| Formula | Space group | Functional | Computed E_g^dir [eV] |
|---|---|---|---|
| monoclinic Rb₂ZnTe₃ | C2/m | HSE06 | 1.83 |